Simulation summary

The complex formed by an O-on-N antisite and Si-site B (ON–BSi) in Si2N2O (Cmc2_1, orthorhombic) (charge +1, spin 1/2, about C1 symmetry, nucleus: Si with 1 O at 1.60 Å and 3 N at 1.69 to 1.82 Å, 1.82 Å from the atom with the most spin) was studied in PBEsol on HSE06 geometries, where its Voronoi spin population of the atom equals -0.002 electrons.

Mo on Zr's site in monoclinic ZrO2 (P21/c) (in its lowest form at each charge) was studied in HSE06 (remark: the supercell may bias an open shell's anisotropy; not checked against measurements), where its CTL (+1/0) referenced to the valence band edge, cell volume changed hydrostatically by -1.5% equals 2.718 eV, its CTL (+1/0) referenced to the valence band edge, cell volume changed hydrostatically by +1.5% equals 2.675 eV, its Fermi level above EV at which the stable charge state changes between +1 and 0, with -2% biaxial strain in the (001) plane equals 2.901 eV, its Fermi level above EV at which the stable charge state changes between +1 and 0, with +2% biaxial strain in the (001) plane equals 2.556 eV, its ε(+1/0) − E_VBM under [100] uniaxial stress at -1% strain equals 2.740 eV and its ε(+1/0) − E_VBM under [100] uniaxial stress at +1% strain equals 2.636 eV.

the reaction SiHCl3* → SiCl3* + H* on Si-terminated MnP-type RhSi(011) (axes b < a < c) precovered with 3.8 PF3 per nm² (surface cell area 1.58 nm²) was studied in harmonic transition-state theory on RPBE//rev-vdW-DF2 (remark: may be too fast, as any rise to the separated fragments isn't counted), where its log10 of the reactive sticking probability at 300 °C, assuming no blocking by the layer equals -17.5.

Within rev-vdW-DF2, the band of the antisymmetric C-H stretch of CH2 bonded to two C (one mode per cell) at the reacting site after the step Ru(chd)(CO)3 → Ru(chd)(CO)2* + CO (chd = 1,3-cyclohexadiene) on hydroxylated α-Al2O3(0001), with 15.3 bridging OH per nm² (1.4 nm² cell) (remark: the product may have lower forms) is found to have a mean length of the bonds involved in the stretch of 1.103 angstrom.

Within r²SCAN with half a core hole, an O atom (of a hydroxyl; neighbours Ga at 1.91 Å (which has 4 O), Ga at 1.98 Å (5 O), In at 2.50 Å (6 O); H at 0.983 Å; 0.98 Å from the defect) at interstitial H (charge +1; as a hydroxyl; nearest metals Ga at 2.4 Å, Ga at 2.5 Å, Ga at 2.8 Å, Ga at 2.8 Å and In at 3.2 Å) in In-Ga-Zn oxide (amorphous, 2:3:1 metal atomic ratio) (broadened by 1 eV, energy scale aligned to the experimental peak of ZnO) (remark: not checked against measurements; a learned potential made the glass) is found to have a X-ray absorption cross-section σ at O K-edge peak 1 of 3 of 0.87 Mb, an O K-edge XAS intensity at the top of peak 2 of 3 (as a cross section) of 0.96 Mb and an O K-edge absorption cross section at the 3rd of 3 peaks of 1.58 Mb.

An In atom (bonded to 5 O; 2.60 Å from the defect) at two interstitial H from a split H2 (charge 0; as one H on metal and a hydroxyl; the metals nearest to either H are In at 1.9 Å, In at 2.1 Å, In at 2.6 Å, In at 2.6 Å and In at 3.1 Å) in a-In2O3 was studied in r²SCAN (remark: not checked against measurements; a learned potential made the glass; includes a lasting rearrangement of the glass; with the core hole its sign may differ), where its initial-state In 1s binding energy relative to the average for indium in the defect-free film equals 0.22 eV and its ΔEB(In 1s, initial state) with respect to the same site in the defect-free cell equals 0.09 eV.

Within GGA-PBEsol, the band of the Mo-O stretch of O bonded to Mo (one mode per cell) at the reacting site after the step Si-H* + MoOCl4 → Si-MoOCl3* + HCl on H-terminated Si(100)-(2×1) (one H per dimer atom) (cell area 1.2 nm²) (remark: not checked against measurements; the product may have lower forms) is found to have an IR intensity per cell with the field normal to the surface of 0.0 km/mol.

Within PBEsol ΔSCF on r²SCAN+rVV10 geometries, a C atom (bonded to 3 H and N; C-N 1.44 Å; one of 4 alike) of intact adsorbed Sn(NMe2)4 on adsorbate-free W (110) facet (surface concentration Γ = 0.88 nm⁻²) (remark: its lab check passed, but had no case like this; at best metastable, as a reacted form is lower) is found to have a BE(C 1s) relative to the Fermi edge with single-line experimental calibration of 285.03 eV.

Within harmonic transition-state theory on RPBE//rev-vdW-DF2, the reaction RhCp(CO)2* → Rh(CO)2* + (Cp)* on Rh(211) precovered with 7.9 O per nm² (1.78 nm² cell) (remark: the layer rearranges into a higher form than its reference, and a lower one may exist; may be too fast, as any rise to the separated fragments isn't counted) is found to have a log10 of the reactive sticking probability at 300 °C, assuming no blocking by the layer of -16.4.

Si–O bond cleavage in Si(OSiH3)3-OH (a cluster model of SiO2) by H3PO4 together with H3O⁺ in aqueous solution (1 M pre-complexed etchant, +3 explicit H2O, associative route) was studied in PBE0-D3(BJ)/SMD//B3LYP-D4 (remark: this method missed its lab check; the change with temperature is unreliable), where its log10 of the per-bond transition state theory rate in s⁻¹ at 80 °C with 1 M preformed etchant complex equals 0.9 and its log10 of the per-bond transition state theory rate in s⁻¹ at 160 °C with 1 M preformed etchant complex equals 1.1.

O-deficient site (V_O) with 2 H added, close to the a-ZrO2/a-Al2O3 interface (0.1 angstroms inside the Al2O3 (amorphous) from interface 1) was studied in HSE06 (remark: one site in one model), where its total spin magnetic moment (q = -2) equals 0.00 μ_B.

RuCp2 adsorbed on α-cristobalite SiO2(101) with 4.9 Si-H per nm² (adsorbed as the whole molecule, 0.61 per square nanometre) was studied in HSE06-D3//r²SCAN+rVV10 (remark: not checked against measurements), where its Ead (negative values indicate attraction to the surface) equals -0.55 eV.

Within HSE06, a Si dangling bond (three O back bonds) near the SiO2/Si(001) interface (model 3) (3.6 Å into the amorphous SiO2 from interface 2, total charge 0, reaction: Si-H + NH3 → Si-NH2 + H2) (remark: one path at one site in one model; an end point may not be fully relaxed; not checked against measurements) is found to have a transition-state energy relative to the isolated neutral passivated site and gas-phase NH3 of 1.62 eV.

A Zn atom (bonded to 4 O; 2.52 Å from the defect) at interstitial H (charge +1; as a hydroxyl; nearest metals Zn at 2.5 Å, In at 2.6 Å, Zn at 2.6 Å, Zn at 2.6 Å and In at 3.0 Å) in amorphous InZnO_x (In/Zn = 1/2) was studied in r²SCAN (remark: such values missed their lab check; a learned potential made the glass; includes a lasting rearrangement of the glass), where its nuclear quadrupole coupling constant C_Q of ⁶⁷Zn equals 26.4 MHz and its quadrupolar asymmetry parameter ηQ equals 0.12.

Within HSE06, Ge-site Pd (PdGe) in ordered GeSe0.25S0.75 (P-1, triclinic) (at the 2i position of the ordered alloy, a site surrounded by 2 S and 1 Se atoms at 2.48 Å on average) is found to have a FWHM at 300 K of the luminescence from hole capture by a centre of charge -2 of 0.32 eV.

Within LAK on r²SCAN geometries, an In atom (bonded to 6 O at 2.12 to 2.33 Å) in amorphous In-Ga-Zn oxide (In:Ga:Zn = 2:1:3) (defect-free, quenched sample 7) (remark: such values missed their lab check, which had only other elements; a learned potential made the glass) is found to have an indium-115 quadrupolar coupling C_Q of -192 MHz.

HNMe2 adsorbed on bare tetragonal SrTiO3(001), TiO2-ended (coverage 0.83 per nm², intact) was studied in r²SCAN+rVV10 (remark: the real surface's reconstruction is left out), where its Ead (negative values indicate attraction to the surface) equals -1.55 eV.

The band of the rock of CH3 bonded to C (mixed with the bend of CH bonded to two C and N; C-C stretch of CH3 bonded to C; the 2nd highest in wavenumber of 8 such; 4 modes per cell) at the reacting site after the step SiH3(NiPr2) → SiH3* + NiPr2* on bare (110)-oriented Mo (cell area 1.1 nm²) was studied in GGA-PBEsol (remark: not checked against measurements; the product may have lower forms), where its IR intensity per cell with the field normal to the surface equals 0.2 km/mol.

S on C's site next to a vacancy of C in 4H-SiC (P63mc) (4H polytype, charge +1, spin 1/2, on the hexagonal site of C and the quasi-cubic site of C, about Cs symmetry, nucleus: S with 4 Si at 2.15 to 2.44 Å, part of the defect, 3.48 Å from the atom with the most spin) was studied in r²SCAN on HSE06 geometries, where its ³³S NQCC equals 7.66 MHz and its Voronoi spin population of the atom equals -0.002 electrons.

Within B3LYP-D4/C-PCM, the second transition state in the aqueous cleavage of the Si-Si bond of SiH3-SiH3 (a cluster model of silicon) by NH2O⁻ (3 further explicit waters, etchant at 1 mol/L, associative path; at this point: Si-O forms and Si-Si breaks) (remark: the vibrations don't confirm a saddle) is found to have an interatomic distance r(Si-Si) for the bond to the departing group of 3.688 angstrom, an imaginary frequency (absolute value) of 28 cm^-1, a Si···O distance for the bond being formed of 3.837 angstrom and an attack angle relative to the bond to the leaving group of 54 °.

Within HSE06 on r²SCAN geometries, an O atom (bonded to 1 In and 2 Zn; 3.79 Å from the defect) at interstitial H (charge -1; as a hydroxyl; nearest metals Ga at 2.4 Å, Ga at 2.7 Å, Ga at 2.7 Å, Zn at 2.7 Å and Zn at 2.7 Å) in amorphous In-Ga-Zn oxide (In:Ga:Zn = 1:3:2) (remark: such values missed their lab check; a learned potential made the glass; metals trap two of the electrons, and in HSE06 such forms are almost never as stable as charge +1; includes a lasting rearrangement of the glass) is found to have a ¹⁷O quadrupole coupling C_Q (eQV_zz/h) of 5.77 MHz.

Within HSE06, interstitial F in Al2SbAs (P-4m2) (an ordered alloy) (remark: a lower state may be missing; this method missed its lab check) is found to have a highest thermodynamically stable charge state of 1 e and a minimum stable charge q_min of -1 e.

Within LAK on r²SCAN geometries, an In atom (neighbours O at 2.16, 2.17, 2.20, 2.27, 2.33 and 2.33 Å; nearest metal In at 3.31 Å; 2.8 Å from the defect) at interstitial H (charge +1; as a hydroxyl; nearest metals In at 2.7 Å, In at 2.7 Å, In at 2.8 Å, Ga at 3.1 Å and In at 3.5 Å) in amorphous InGaO_x (In/Ga = 3/1) (remark: such values missed their lab check, which had only other elements; a learned potential made the glass) is found to have an indium-115 quadrupolar coupling C_Q of 158 MHz and a quadrupolar asymmetry parameter ηQ of 0.51.

Within rev-vdW-DF2, HCOOH* → COOH* + H* on Ir(111) already carrying 2.9 × 10¹⁴ CH2CHCH2/cm² (surface cell area 1.03 nm²) (remark: this method missed its lab check on clean surfaces' barriers; any barrier to entering the layer is left out) is found to have a transition-state energy relative to the gas-phase reactant of 0.02 eV.